[DFT (PBEsol)] Zr₂CN (space group R3̄m), Bi in dilute solid solution: E_sol(Bi_Zr) = 4.78 eV, Zr-site substitutional solution enthalpy of Bi at solute saturation = 4.78 eV, relaxation volume of Bi on the Zr site = 8.1 Å³